First-principles data

amorphous phase of Hf₂Si₂O₅N₂, reaction Si-N + H2O → Si-OH + H-N of one molecule with one Si-N bond, for a single 1.69 Å bond selected for its low transition-state energy, attacked Si coordinated by 3 O and 1 N, leaving N by 1 Si and 3 Hf at 95°, 97° and 138° to that bond by r²SCAN+rVV10 (remark: this method missed its lab check on reaction energies; a learned potential made the glass; other bonds change too; the search is unsure in glasses with a metal; the attacked bond doesn't fully break) => G(products) − G(reactants) at 25 °C with each gas at 1 bar -0.14 eV, G(products) − G(reactants) at 400 °C with each gas at 1 bar 0.49 eV, G(products) − G(reactants) at 900 °C with each gas at 1 bar 1.29 eV
amorphous phase of Si₂N₂O, reaction Si-N + NH3 → Si-NH2 + H-N of one molecule with one Si-N bond, attack at the Si of one SiN4 unit, 1.72 Å bond taken as typical, leaving N shared by 3 Si at 118° and 128° to this bond by r²SCAN+rVV10 (remark: this method missed its lab check on reaction energies; a learned potential made the glass; other bonds change too; the attacked bond doesn't fully break) => G(products) − G(reactants) at 25 °C with each gas at 1 bar 1.99 eV, G(products) − G(reactants) at 400 °C with each gas at 1 bar 2.67 eV, G(products) − G(reactants) at 900 °C with each gas at 1 bar 3.54 eV
hydrogenated amorphous silicon carbide (SiC:H) with 42% H (modelled as Si40C44H60), reaction Si-C + NH3 → Si-NH2 + H-C of one molecule with one Si-C bond, at one 1.91 Å bond picked for a low transition state and for a low product, with the attacked Si bonded to 1 H and 3 C, and the leaving C to 1 H and 3 Si at angles of 101°, 103° and 131° to the bond by r²SCAN+rVV10 (remark: this method missed its lab check on reaction energies; the glass is a bond-switching model) => G(products) − G(reactants) at 25 °C with each gas at 1 bar -0.60 eV, G(products) − G(reactants) at 400 °C with each gas at 1 bar 0.00 eV, G(products) − G(reactants) at 900 °C with each gas at 1 bar 0.75 eV
Si₂₇C₁₈O₄₅H₅₄ model of porous organosilicate glass (SiCOH) with two methyls for every three silicon atoms, reaction Si-CH3 + H2O → Si-OH + CH4 of one molecule with one Si-CH3 bond, a single 1.84 Å bond, picked for its low product energy, between the attacked Si (bound to 3 O, 1 C) and the leaving C (bound to 3 H, 1 Si, angles to the bond 110°, 111°, 111°) by r²SCAN+rVV10 (remark: this method missed its lab check on reaction energies; the glass is a bond-switching model) => Gibbs free energy of reaction at 25 °C with the byproduct released to the gas phase and each gas at 1 bar -1.22 eV, Gibbs free energy of reaction at 400 °C with the byproduct released to the gas phase and each gas at 1 bar -1.14 eV, Gibbs free energy of reaction at 900 °C with the byproduct released to the gas phase and each gas at 1 bar -1.01 eV
hydrogenated silicon nitride glass (SiN:H, H atomic fraction 20%) represented by Si₄₄N₆₂H₂₆, reaction Si-N + CH3OH → Si-OCH3 + H-N of one molecule with one Si-N bond, reaction at one typical 1.76 Å bond, where the attacked Si has 4 N ligands and the departing N binds 1 H and 2 Si at 103° and 121° to that bond by r²SCAN+rVV10 (remark: this method missed its lab check on reaction energies; the glass is a bond-switching model; the attacked bond doesn't fully break) => G(products) − G(reactants) at 25 °C with each gas at 1 bar 2.61 eV, G(products) − G(reactants) at 400 °C with each gas at 1 bar 3.43 eV, G(products) − G(reactants) at 900 °C with each gas at 1 bar 4.49 eV
Si₄₆N₃₂C₂₆H₂₈ model of a-SiCN:H at 21 at% H, reaction Si-N + NH3 → Si-NH2 + H-N of one molecule with one Si-N bond, one typical 1.81 Å Si–N bond, bonded neighbours: 3 N and 1 C for the target Si, 3 Si for the outgoing N, whose back-bonds lie at 113° and 121° to the bond by r²SCAN+rVV10 (remark: this method missed its lab check on reaction energies; the glass is a bond-switching model; other bonds change too; this glass's gap and easiest reactions may be those of defects) => G(products) − G(reactants) at 25 °C with each gas at 1 bar 2.35 eV, G(products) − G(reactants) at 400 °C with each gas at 1 bar 3.03 eV, G(products) − G(reactants) at 900 °C with each gas at 1 bar 3.89 eV
hydrogenated amorphous carbon (a-C:H) with 36% H (modelled as C96H54), reaction C=C + H2O → C(OH)-CH of one molecule with one C=C bond, at one 1.33 Å bond picked as typical, with the attacked C bonded to 3 C, and the double bond's other C to 3 C at angles of 108° and 125° to the bond by r²SCAN+rVV10 (remark: this method missed its lab check on reaction energies; the glass is a bond-switching model) => G(products) − G(reactants) at 25 °C with each gas at 1 bar 1.17 eV, G(products) − G(reactants) at 400 °C with each gas at 1 bar 1.83 eV, G(products) − G(reactants) at 900 °C with each gas at 1 bar 2.69 eV
amorphous phase of Ta₂O₅, reaction Ta-O + HF → Ta-F + H-O of one molecule with one Ta-O bond, single reaction site picked for a low TS: breaking bond 2.01 Å, first shell of attacked Ta 5 O, first shell of leaving O 3 Ta, angles to the bond at leaving atom 100° and 141° by r²SCAN+rVV10 (remark: this method missed its lab check on reaction energies; a learned potential made the glass; the search is unsure in glasses with a metal; the attacked bond doesn't fully break) => G(products) − G(reactants) at 25 °C with each gas at 1 bar -0.15 eV, G(products) − G(reactants) at 400 °C with each gas at 1 bar 0.42 eV, G(products) − G(reactants) at 900 °C with each gas at 1 bar 1.16 eV
amorphous phase of Si₄O₅N₂, reaction Si-N + H2O → Si-OH + H-N of one molecule with one Si-N bond, one representative 1.73 Å bond, attacked Si coordinated by 2 O and 2 N, leaving N by 3 Si at 107° and 129° to that bond by r²SCAN+rVV10 (remark: this method missed its lab check on reaction energies; a learned potential made the glass; the attacked bond doesn't fully break) => G(products) − G(reactants) at 25 °C with each gas at 1 bar 1.36 eV, G(products) − G(reactants) at 400 °C with each gas at 1 bar 2.00 eV, G(products) − G(reactants) at 900 °C with each gas at 1 bar 2.82 eV
amorphous phase of MgSiO₃, reaction Si-O + H2O → Si-OH + H-O of one molecule with one Si-O bond, at one typical 1.62 Å bond of the attacked SiO4 unit, leaving O shared by 1 Si and 2 Mg, its other bonds at 98° and 130° to this one by r²SCAN+rVV10 (remark: this method missed its lab check on reaction energies; a learned potential made the glass; other bonds change too; the search is unsure in glasses with a metal; the attacked bond doesn't fully break) => G(products) − G(reactants) at 25 °C with each gas at 1 bar 0.93 eV, G(products) − G(reactants) at 400 °C with each gas at 1 bar 1.60 eV, G(products) − G(reactants) at 900 °C with each gas at 1 bar 2.46 eV
amorphous SiO2, reaction Si-O + HBr → Si-Br + H-O of one molecule with one Si-O bond, at one 1.64 Å bond picked for a low transition state, with the attacked Si bonded to 4 O, and the leaving O to 2 Si at an angle of 128° to the bond by r²SCAN+rVV10 (remark: this method missed its lab check on reaction energies; a learned potential made the glass) => G(products) − G(reactants) at 25 °C with each gas at 1 bar 0.59 eV, G(products) − G(reactants) at 400 °C with each gas at 1 bar 1.14 eV, G(products) − G(reactants) at 900 °C with each gas at 1 bar 1.83 eV
fluorosilicate glass (SiOF) with 7% F (modelled as Si36F8O68), reaction Si-F + HBr → Si-Br + HF of one molecule with one Si-F bond, at one 1.58 Å bond picked for a low product, with the attacked Si bonded to 1 F and 3 O, and the leaving F to 1 Si by r²SCAN+rVV10 (remark: this method missed its lab check on reaction energies; the glass is a bond-switching model) => Gibbs free energy of reaction at 25 °C with the byproduct released to the gas phase and each gas at 1 bar 0.55 eV, Gibbs free energy of reaction at 400 °C with the byproduct released to the gas phase and each gas at 1 bar 0.55 eV, Gibbs free energy of reaction at 900 °C with the byproduct released to the gas phase and each gas at 1 bar 0.54 eV